Calculated properties

Q: What does harmonic transition-state theory on optB88-vdW//rev-vdW-DF2 give for the reaction cyclo[C(CCH)CHCHCHCHCH]* → cyclo[C(CCH)CCHCHCHCH]* + H* on Mo(110) precovered with 10.7 O per nm² (lateral cell area: 1.12 nm²) (remark: the same calculation in rev-vdW-DF2 missed its lab check on clean surfaces' barriers; the layer has a lower arrangement that the search missed; the layer rearranges into a higher form than its reference, and a lower one may exist; any barrier to entering the layer is left out)?
A: The log10 of the unblocked reaction probability per gas-surface encounter at 300 °C (no blocking by the layer) is 0.0.

Task: estimate the harmonic transition-state theory on optB88-vdW//rev-vdW-DF2 result for H2* → 2 H* on acac-precovered Ir(111) (3.1 acac/nm²) (1.61 nm² cell, acac: acetylacetonate) (remark: the same calculation in rev-vdW-DF2 missed its lab check on clean surfaces' barriers; the layer has a lower arrangement that the search missed; the search may have missed a lower arrangement of the layer; no saddle, as the path falls straight to the products).
Answer: log10 of the unblocked reaction probability per gas-surface encounter at 300 °C (no blocking by the layer) -1.9

Q: What does harmonic transition-state theory on r2SCAN+rVV10//rev-vdW-DF2 give for the reaction Ru(tmm)(CO)3* → Ru(CH2C(CH)CH2)(CO)3* + H* on Ru(0001) precovered with 10.1 H per nm² (1.59 nm² cell, tmm: trimethylenemethane) (remark: the same calculation in rev-vdW-DF2 missed its lab check on clean surfaces' barriers; the search may have missed a lower arrangement of the layer; may be too fast, as any rise to the separated fragments isn't counted)?
A: The log10 of the unblocked reaction probability per gas-surface encounter at 300 °C (no blocking by the layer) is 0.0.